DFT results

Task: estimate the GFN1-xTB (tight binding) result for ordered Si0.5Sn0.5 in Pmma (+0.75% equibiaxial strain in (001)) (remark: without LO-TO splitting).
Answer: highest Γ-point phonon frequency 455 cm⁻¹

Q: What does PBEsol+SOC give for Heusler LiNi2Sn ((110) biaxial strain, ε_∥ = +2%, ε_⊥ = 0)?
A: The electronic density of states near the Fermi level (within about 0.2 eV) is 0.673 states/eV per atom and the average Fermi velocity is 4.946 10⁵ m/s.

Task: estimate the PBEsol result for CoFe4 in P-1 (on the lattice of CoCu4) (remark: doubtful).
Answer: magnetic moment per atom 1.83 Bohr magnetons per atom

Q: What does optB88-vdW give for bcc Mo (+0.75% equibiaxial strain in (001))?
A: The calculated band gap is 0.00 eV.
Measurements on unstrained Mo (Im-3m) find a band gap of 0 eV (a metal, no gap).

Task: estimate the WC result for Co2NiSi6 in I4/mmm.
Answer: electronic density of states near the Fermi level (within about 0.2 eV) 0.244 states/eV per atom

Q: What does PBE give for FeV4TaO12 in Cmmm (remark: not the ground state)?
A: The ΔE_f is -2.29 eV atom⁻¹.

Q: What does PBEsol give for TiPd2Zn in Fm-3m?
A: The cell parameter a is 6.137 Å, the mass density is 9.370 g/cc and the average nearest-neighbor distance is 2.658 Å.

Task: estimate the PET-OMat-S (machine-learned potential) result for Zr2GeSiS2 in P-4m2 (+0.8% biaxial strain in the (001) plane).
Answer: lowest optical phonon frequency at Γ (imaginary shown as negative) 123.8 cm⁻¹

Task: estimate the MACE-MPA-0 (machine-learned potential) result for Mg2SiGeN4 in Pc (+0.75% equibiaxial strain in (010)).
Answer: elastic strain energy 1.266 meV atom⁻¹ and mean in-plane stress (negative in compression) 2.334 GPa

Q: What does r2SCAN give for NiMn in P4/mmm (under uniaxial strain of +1.5% in the [001] direction)?
A: The magnetic moment per atom is 0.00 Bohr magnetons per atom.

Q: What does PBEsol give for Hf3CN2 in P-3m1 (under uniaxial strain of +2% in the [0001] direction)?
A: The electronic density of states near the Fermi level (within about 0.2 eV) is 0.264 states/eV per atom.

Task: estimate the PET-OMAD-S (machine-learned potential) result for MnWCoNi in Fmmm (+0.75% equibiaxial strain in (001)).
Answer: cell volume per atom 11.6 A^3/atom

Task: estimate the PBEsol result for LuZrPtAu3 in Cm (at p = 16 GPa).
Answer: Fermi-level density of states 0.342 states/eV per atom

Q: What does LDA give for InGa3Al2N6 in Cm (+3% equibiaxial strain in (001))?
A: The m_e* is 0.20 mₑ.

Task: estimate the r2SCAN result for Ag3CuNi2Sn2 in Pm (-1% uniaxial strain along [001]) (remark: doubtful: the average over energy may be far from the value at the Fermi level itself, and can even change the other way).
Answer: electronic density of states near the Fermi level (within about 0.2 eV) 0.409 states/eV per atom

Task: estimate the LDA result for ordered ZnS0.5Se0.5 in R3m (remark: doubtful: it includes the strain energy of another functional's geometry).
Answer: relative total energy (P3m1 phase taken as zero) -1.24 meV atom⁻¹